Crystal	System	Method	Remark	Result
palladium at the coincidence-lattice interface of ruthenium (0001) with the nitrogen-terminated (111) face of TiN	1.01 nm² of interface per solute atom, surface cell ratio 16:13, relative rotation 13.9°, residual TiN strain 0.3% / 0.3%	RPBE	the same calculation in r2SCAN missed its lab check; an idealized interface, with no sites tried inside the TiN	Rice-Wang change in the work of separation per solute atom (negative if embrittling) (solute on the TiN fracture surface) 0.68 eV
lead at the coincidence-lattice interface between the (001) faces of Mo and TiN	0.79 nm² of interface per solute atom, surface cell ratio 8:9, relative rotation 45°, residual TiN strain -0.7% / -0.7%	PBEsol	the same calculation in r2SCAN missed its lab check; an idealized interface, with no sites tried inside the TiN	Rice-Wang change in the work of separation per solute atom (negative if embrittling) (solute on the TiN fracture surface) 0.38 eV
Cu at a Ni site of the [001] Σ5 (310) symmetric tilt grain boundary in C1 (CaF2-type) NiSi₂	one solute per 0.92 nm² of boundary area	PBEsol	not checked against measurements; the fracture surfaces are metastable; the cut leaves faces that lie above the crystal's plain ones	Rice-Wang change in the work of separation per solute atom (negative if embrittling) (solute left where the cleavage finds it) 0.11 eV
substitutional Sn on Si sites at the (113) twin boundary of C54-TiSi₂	area per solute 0.72 nm², axis convention a < b < c	r2SCAN	not checked against measurements; the fracture surfaces are metastable	Rice-Wang change in the work of separation per solute atom (negative if embrittling) (solute at its most stable site on either fracture surface) -0.65 eV; change in the work of separation per area (solute at its most stable site on either fracture surface) -0.15 J/m²; free-surface segregation energy from a substitutional site in bulk TiSi2 (negative if bound) (solute at its most stable site on either fracture surface) -1.72 eV
Ge at the Σ5 (001) twist grain boundary in fcc Ir	one solute atom per 0.74 nm²	RPBE	only its sign in r2SCAN was checked against measurements	Rice-Wang change in the work of separation per solute atom (negative if embrittling) (solute at its most stable site on either fracture surface) -1.75 eV
substitutional Ru on Ni sites at the NiAl(110)/TaN(0001) interface (WC-type TaN, Ta-terminated)	1.51 nm² of interface per solute atom, surface cell ratio 13:20, relative rotation 16.1°, residual TaN strain 1.5% / -0.6%	RPBE	the same calculation in r2SCAN missed its lab check; an idealized interface, with no sites tried inside the TaN; the conductor would break within itself first	Rice-Wang change in the work of separation per solute atom (negative if embrittling) (solute on the NiAl fracture surface) 0.22 eV
Pd-doped (10-11)[1-210] symmetric tilt GB in hcp Ru	one solute per 0.66 nm² of boundary area	RPBE	only its sign in r2SCAN was checked against measurements	Rice-Wang change in the work of separation per solute atom (negative if embrittling) (solute at its most stable site on either fracture surface) -0.97 eV
fcc Cu Σ9 (114)[1-10] symmetrical tilt grain boundary with Mg impurity	one solute per 1.08 nm² of boundary area	PBEsol	only its sign in r2SCAN was checked against measurements	Rice-Wang change in the work of separation per solute atom (negative if embrittling) (solute at its most stable site on either fracture surface) -0.32 eV
Cu replacing Al at the coincidence interface between RuAl(110) and Ti(0001)	areal solute density 1/1.26 nm⁻², commensurate 10:18 surface cells, θ = 5.3°, ε(Ti) = -2.2%, -4.2%	RPBE	the same calculation in r2SCAN missed its lab check; an idealized interface, with no sites tried inside the Ti; a lower structure may exist; a lower, rearranged form isn't counted; the conductor would break within itself first	Rice-Wang change in the work of separation per solute atom (negative if embrittling) (solute on the RuAl fracture surface) 0.33 eV
silver segregated at the Mo(110)∥Ru(0001) coincidence interface	areal solute density 1/1.05 nm⁻², commensurate 15:16 surface cells, θ = 24.7°, ε(Ru) = 3%, 0.9%	PBEsol	the same calculation in r2SCAN missed its lab check; an idealized interface, with no sites tried inside the Ru	Rice-Wang change in the work of separation per solute atom (negative if embrittling) (solute on the Ru fracture surface) -1.00 eV
Zn solute atom at the Σ3 (111) symmetric tilt grain boundary about [1-10] in fcc Rh	one solute per 0.75 nm² of boundary area	r2SCAN	only its sign was checked against measurements; the host has moments that may be an artifact	Rice-Wang change in the work of separation per solute atom (negative if embrittling) (solute at its most stable site on either fracture surface) -0.44 eV; change in the work of separation per area (solute at its most stable site on either fracture surface) -0.09 J/m²
interstitial N at the metastable form of the coincidence interface of RuAl(110) with O-terminated α-quartz SiO2(0001)	1.26 nm² of interface per solute atom, surface cell ratio 10:6, relative rotation 0°, residual SiO₂ strain 1.1% / -1%	r2SCAN	this method missed its lab check; an idealized interface, with no sites tried inside the SiO2; the partner has distorted; the clean interface may be only metastable; may not be fully relaxed; the host has moments that may be an artifact; the interface was relaxed in a higher electronic state; the conductor would break within itself first; the fracture surfaces are metastable; the bare oxygen-rich face may have a lower form	Rice-Wang change in the work of separation per solute atom (negative if embrittling) (solute on the RuAl fracture surface) 0.07 eV; change in the work of separation per area (solute on the RuAl fracture surface) 0.01 J/m²